## gas-phase reaction Ba(OAc)2 → Ba(OAc) + OAc
a collision-limit estimate on CCSD(T)//PBE0-D3(BJ) results
remark: not checked against measurements; the program warned about an electronic state
log10 k_∞ (s⁻¹), upper bound, 200 °C: -38.9
log10 k_∞ (s⁻¹), upper bound, 300 °C: -28.8
log10 k_∞ (s⁻¹), upper bound, 400 °C: -21.7

## the reaction Co(CO)3(NO)* → Co(CO)2(NO)* + CO* on Al/Co-terminated CoAl(110) precovered with 4.4 CH3 per nm², 0.91 nm² cell
harmonic transition-state theory on rev-vdW-DF2 results
remark: this method missed its lab check on clean surfaces' barriers; the saddle has no imaginary mode on a rigid slab; the layer rearranges into a higher form than its reference, and a lower one may exist; may be too fast, as any rise to the separated fragments isn't counted; further bonds break past the saddle
log10 of the reactive uptake coefficient at 300 °C, excluding site blocking by the layer: 0.0

## 2H-WSe2 [P63/mmc], Nb on W's site next to O on Se's site, 2H polytype, at the measured lattice, charge -1, Cs symmetry, local vibrational mode: the 2nd highest of 5
DFT-PBEsol results
harmonic vibrational frequency: 491 cm-1

## CaMgSi2O6 with an amorphous structure, reaction Ca-O + H2 → Ca-H + H-O of one molecule with one Ca-O bond, at one 2.45 Å bond picked for a low product, with the attacked Ca bonded to 5 O, and the leaving O to 1 Si, 1 Mg and 1 Ca at angles of 98° and 137° to the bond
PBE0-D3(BJ) on r2SCAN+rVV10 geometries results
remark: barely checked against measurements; a learned potential made the glass; other bonds change too; probably about 0.2 eV too low, to judge by coupled cluster on molecules; the search is unsure in glasses with a metal; includes the molecule's move from another atom, where it may react more easily
transition-state energy above the molecule's lowest state beside the bond: 0.94 eV

## cleavage of AlI3* into AlI2* + I* on an Al3Ta(110) slab terminated by Al and pre-covered by 3.6 N(CH3)2 per nm², 1.4 nm² surface supercell
rev-vdW-DF2 results
remark: this method missed its lab check on clean surfaces' barriers; the layer rearranges into a higher form than its reference, and a lower one may exist; no saddle, and the path may rise further
energy of the highest point on the proposed path relative to the gas-phase reactant: -0.57 eV

## perovskite SrTiO3:Pb (4 Pb_Sr per 8 f.u.), one special quasirandom structure relaxed to zero stress, space group P42mc, pseudocubic a ≤ b ≤ c
DFT-PBEsol results
remark: not checked against measurements; omits the quantum motion that keeps real SrTiO3 non-polar; includes local shifts around the defects
average a-axis polar displacement of titanium atoms: 0.000 Å
b component of the average Ti polar displacement: 0.000 Å
mean polar off-centring of titanium along the c axis: 0.213 Å

## F-doped silicon oxide (SiOF) with 7 at.% F (amorphous Si36F8O68 model), reaction Si-F + H2S → Si-SH + HF of one molecule with one Si-F bond, single representative bond, r = 1.58 Å, attacked Si: r(Si-F) = 1.58 Å, r(Si-O) = 1.61/1.61/1.61 Å, leaving F: bound to 1 Si
rev-vdW-DF2 on r2SCAN+rVV10 geometries results
remark: not checked against measurements; the glass is a bond-switching model
encounter complex energy relative to the infinitely separated molecule and glass: 0.84 eV

## Mo-decorated Σ3(111)/[1-10] coherent twin GB in fcc-Rh, Rh-site substitution, solute areal density 1.33 nm⁻²
PBEsol + Landauer transport results
remark: the same calculation in r2SCAN missed its lab check on pure metals' clean boundaries; may not be converged
RA_doped − RA_clean: 0.0544 fΩ m²
area-normalized resistance: 0.132 fΩ m²
R̄: 22.6 %
ballistic Landauer conductance per unit area: 1.704 ×10¹⁵ S/m²

## (10-10) face of α-quartz SiO2 carrying 7.6 vicinal silanol groups per nm², etch step (*O)3Si(OH) + H2O(g) → (*O)2Si(OH)2 + *OH (H2O breaking the Si-O back bond), 1.31 nm² supercell
RPBE//r2SCAN+rVV10 results
remark: not checked against measurements
pre-reaction adsorption energy (negative = favorable): -0.27 eV
energy change on forming the product from the separated reactants: 0.48 eV
ΔE_r for the best of the sites examined (separated reactants to product): 0.33 eV

## amorphous Si40O40N18C10H14 cell representing SiOCN with 11 at.% H, reaction Si-O + HCl → Si-Cl + H-O of one molecule with one Si-O bond, one representative bond, r = 1.66 Å, attacked atom Si (neighbors O ×2, N ×1, C ×1), leaving atom O (neighbors Si ×2, bond angle 120°)
transition-state theory on r2SCAN+rVV10 results
remark: not checked against measurements; the glass is a bond-switching model; the highest of 2 saddles; rough, as the saddle's unstable mode wasn't resolved; no tunnelling or back reaction
log10(A/s⁻¹) at 900 °C (ZPE term included in A): 12.2

## ZrSiO4 [I41/amd], Au migration by the interstitial mechanism, path: the lowest for long-range travel along one line, charge -1
DFT-PBEsol results
remark: a rival form or path lies close; not checked against measurements
lowest eigenvalue of the saddle-point elastic dipole tensor relative to the orientation-averaged ground state (positive for lattice expansion): -2.6 eV
intermediate principal value of the saddle-point elastic dipole tensor relative to the orientation-averaged ground state (positive = expansive): 0.4 eV
ΔP_max, largest principal elastic dipole of the transition state after subtracting the orientation-averaged ground-state dipole (positive for dilatation of the crystal): 3.6 eV

## bare Mo(110) slab, Cl atom (bonded to 3 Mo of the surface; one of 2 alike) of reacted AlMeCl2 (split into CH3Al (on Mo) and 2 × Cl (on Mo)), adsorbed at a surface density of 0.89 × 10¹⁴ per cm²
r2SCAN+rVV10 results
remark: other products may be lower
shortest Cl–Mo bond length to the surface: 2.50 Å
length of the longest bond from chlorine to surface molybdenum: 2.57 Å
vertical position with respect to the top non-H surface atom prior to adsorption: 1.9 Å

## single Ta adatom on clean α-Al2O3(0001)
HSE06//r2SCAN+rVV10 results
remark: the same calculation in r2SCAN+rVV10 missed its lab check on barriers; assumes that the spin changes freely along the path
ΔE_hop, easy direction: 1.311 eV

## Mo substituting for Co at the Σ5 (310)[001] symmetric tilt grain boundary in fluorite CoSi2, substituting for Co 0.2 Å from the boundary plane, one solute atom per 0.89 nm²
DFT-r2SCAN results
remark: not checked against measurements; a lower, rearranged form isn't counted
segregation energy from its most stable form, off the lattice sites beside an empty Co site, in bulk CoSi2 (negative if bound): -1.61 eV

## hexagonal La2O3(0001) hydroxylated to 10.0 OH groups per nm², band of the antisymmetric La-O stretch of OH bonded to three La (mixed with the bend of OH bonded to three La; 2 modes per cell) at the reacting site after the step O-H* + MoO2Cl2 → O-MoO2Cl* + HCl, 1.2 nm² supercell
r2SCAN+rVV10 results
remark: such values missed their lab check in r2SCAN+rVV10; one of several forms of this termination; the product may have lower forms; less sure, as it couples to atoms that were held
harmonic wave number of the lowest-energy mode in the band: 381 cm-1
harmonic wave number of the uppermost mode in the band: 416 cm-1

## gaseous Co(MeCp)(C4H6), name: (butadiene)(methylcyclopentadienyl)cobalt
ωB97M-V//ωB97X-D3(BJ) results
energy change of the cation on relaxation from the neutral geometry: -0.40 eV

## monolayer-H-terminated diamond(111) (one H per top C), Zn atom (in C2H5Zn; bonded to C, and to C of the surface) of the adsorbed product of the step C-H* + ZnEt2 → C-ZnEt* + C2H6, adsorbed at a surface density of 1.14 × 10¹⁴ per cm²
HSE06 ΔSCF on r2SCAN+rVV10 geometries results
remark: its lab check passed, but had no case like this; its calibration, in a metal, may not carry over; the product may have lower forms
Zn 2p3/2 core-level binding energy (CLBE, from the surface's pre-adsorption vacuum level, aligned to one measured peak): 1026.35 eV

## 4H-SiC [P6_3mc], substitutional iridium on the silicon site (Ir_Si), 4H polytype, charge -1, spin 1, on the hexagonal site of Si, about Cs symmetry, nucleus: Si with 4 C at 1.85 to 1.90 Å, 3.08 Å from the atom with the most spin, mean of 2 alike
PBEsol on HSE06 geometries results
remark: the ground state is unsure
spin-up minus spin-down electron count in the atom's Voronoi cell: 0.041 electrons

## diamond cubic Si, gold on a lattice site neighboring an iron interstitial (Au_Si–Fe_i), charge +1, spin 1, about Cs symmetry, nucleus: Si with 4 Si at 2.35 to 2.41 Å and 1 Fe at 2.66 Å, 2.66 Å from the atom with the most spin
PBEsol on HSE06 geometries results
remark: another electronic state than HSE06's; may be spin-contaminated
spin-up minus spin-down electron count in the atom's Voronoi cell: 0.014 electrons

## Ir_4/h-BN monolayer, most favorable adsorption geometry found, cluster unreacted with the surface
rev-vdW-DF2 results
remark: the same calculation in r2SCAN+rVV10 missed its lab check
energy released per atom when isolated adatoms aggregate into the cluster (positive if exothermic): 2.83 eV

## one Cl atom on free-standing monolayer 1H-WS2 lacking two S atoms, one from each face and as near each other as possible
transition-state theory on HSE06-D3(BJ) on r2SCAN+rVV10 geometries results
remark: not checked against measurements; bonds of the sheet break open; the atom probably desorbs more easily than it passes; rough, by a factor of ten or more; no tunnelling
base-10 logarithm of the through-sheet barrier-crossing rate in s⁻¹ (from the landing position, 25 °C): -51.5
base-10 logarithm of the through-sheet barrier-crossing rate in s⁻¹ (from the landing position, 400 °C): -15.8

## Si2Cl6* on NbSi2(10-12) (Si-terminated) with 13.7 F per nm² pre-adsorbed, 1.53 nm² surface supercell
RPBE//rev-vdW-DF2 results
remark: the same calculation in rev-vdW-DF2 missed its lab check on clean surfaces; the surface itself rearranges; may include a further rebuilding of the surface
ΔE_ads (negative for stable adsorption): 0.33 eV
change in adsorbate binding energy from the clean surface (positive = weakened, negative = strengthened): -0.11 eV

## TiN [Fm-3m], (7 11 9) surface, unreconstructed, vicinal to Ti-ended (111), second lowest-energy edge termination in PBEsol at midway chemical potentials, whose least coordinated atom is Ti with 2 neighbours, stoichiometric
LDA on rescaled PBEsol geometries results
remark: not checked against measurements
electron work function: 4.30 eV

## gas-phase reaction of copper N,N'-dimethylacetamidinate, Cu(Me-amd), with NH2 to form Cu(CH3NC(CH2)NCH3) and NH3, Me-amd: N,N'-dimethylacetamidinate
transition-state theory with Eckart tunneling on ωB97M-V//ωB97X-D3(BJ) results
remark: not checked against measurements; overstated, as the saddle lies below the reactants; the pair may be trapped as a complex
log10 k_HPL at 100 °C (k in cm³/molecule/s): -14.5
log10 k_HPL at 200 °C (k in cm³/molecule/s): -14.6
log10 k_HPL at 300 °C (k in cm³/molecule/s): -14.6
log10 k_HPL at 400 °C (k in cm³/molecule/s): -14.6

## reaction Ni(CH2CHCH2)(Cp)* → Ni(Cp)* + CH2CHCH2* on Ni/Si-terminated NiSi(111) precovered with 4.3 I per nm², 1.16 nm² surface supercell
harmonic transition-state theory on RPBE//rev-vdW-DF2 results
remark: the layer rearranges into a higher form than its reference, and a lower one may exist; any barrier to entering the layer is left out; may be too fast, as any rise to the separated fragments isn't counted
log10 of the reactive uptake coefficient at 300 °C, excluding site blocking by the layer: -25.1

## monoclinic ZrO2, substitutional fluorine on the oxygen site neighboring substitutional niobium on the zirconium site (F_O–Nb_Zr), charge +1, spin 1/2, on the O site with 3 Zr at a mean 2.09 Å, about C1 symmetry, nucleus: Zr with 7 O at 2.05 to 2.26 Å, 3.4 Å from the atom with the most spin
PBEsol on HSE06 geometries results
remark: not checked against measurements
⁹¹Zr quadrupole coupling constant C_Q: -26.2 MHz

## clean Si0.5Ge0.5(100)-p(2×2) with asymmetric dimers after uptake of 1.6 Cl/nm², surface unit cell of 1.23 nm²
r2SCAN+rVV10 results
remark: from a provisional projection; one random arrangement of the alloy
ICOHP(Cl-Si), mean for added Cl bonded to 1 Si: -6.85 eV
mean ICOBI per Cl–Si bond, added Cl with 1 Si neighbors: 0.87

## gas-phase reaction LaCp2(OSiMe3) → LaCp2 + OSiMe3
a collision-limit estimate on ωB97M(2)//PBE0-D3(BJ) results
remark: not checked against measurements
log10 k_∞ (s⁻¹), upper bound, 200 °C: -41.2
log10 k_∞ (s⁻¹), upper bound, 300 °C: -30.6
log10 k_∞ (s⁻¹), upper bound, 400 °C: -23.1

## Nb2O5 with an amorphous structure, one Kr atom, at one cell's bottleneck, in a ring of 6 Nb and 6 O atoms, centred 2.06 Å from the nearest atom of the undisturbed glass, closest contact Kr to O 2.77 Å, at the transition state
r2SCAN+rVV10 results
remark: a learned potential made the glass; bonds of the glass change
highest harmonic eigenfrequency of the guest with the glass immobilised: 170 cm-1
2nd highest guest harmonic frequency in the frozen-host approximation: 150 cm-1

## Ru54W36N10 as a non-crystalline solid, prepared by melt quenching, static atoms
LDA + Kubo-Greenwood on PBEsol geometries results
remark: the same calculation in r2SCAN missed its lab check on glasses; not fully relaxed; a learned potential made the glass
residual resistivity ρ_0: 125 μΩ·cm

## (-111)-oriented monoclinic HfO2 after surface hydroxylation (2.3 × 10¹⁴ terminal and 2.3 × 10¹⁴ bridging OH groups/cm²), Zn atom (bonded to 2 C, and to O and Hf of the surface) of intact adsorbed ZnMe2, adsorbed at a surface density of 0.76 × 10¹⁴ per cm²
r2SCAN on r2SCAN+rVV10 geometries results
ground-state q_Bader(Zn): 0.95 e
atoms-in-molecules (AIM) charge on Zn with the core vacancy present and its charge counted: 1.51 e
Bader electron gain ΔN of the adsorbate in response to core ionization (overestimates the transferred charge): 0.21

## bare Al(111), Cl atom (bonded to 2 Al of the surface) of reacted ClF3 (split into Cl (on Al) and 3 × F (on Al)), coverage 0.91 per nm²
r2SCAN on r2SCAN+rVV10 geometries results
remark: other products may be lower
ground-state q_Bader(Cl): -0.85 e
atoms-in-molecules (AIM) charge on Cl with the core vacancy present and its charge counted: -0.15 e
Bader electron gain ΔN of the adsorbate in response to core ionization (overestimates the transferred charge): 0.33